First-principles data

1. IrRhYGe$_{2}$ [#129]: r²SCAN mean Bader basin volume V$_{Bader}$ of Y 15.2 Å³, mean Bader basin volume V$_{Bader}$ of Rh 20.7 Å³, mean Bader basin volume V$_{Bader}$ of Ir 21.1 Å³, mean Bader basin volume V$_{Bader}$ of Ge 15.4 Å³
2. GaCuNiMn [#216]: r²SCAN Ga 4s orbital occupancy per atom 1.3, centroid of the occupied Ga 4s PDOS (E$_{F}$ = 0) -7.58 eV, Ga 4p orbital occupancy per atom 3.0, centroid of the occupied Ga 4p PDOS (E$_{F}$ = 0) -3.87 eV
3. Ga$_{4}$IrRh$_{2}$ [#65]: r²SCAN N(E$_{F}$) including spin-orbit coupling 0.39 per eV per atom
4. Zn$_{3}$NiSc$_{2}$ [#166]: r²SCAN C$_{abs}$/V of a small sphere in water (400–700 nm) 21 μm²/μm³, C$_{abs}$/V of a small sphere in water (700–1350 nm) 6.6 μm²/μm³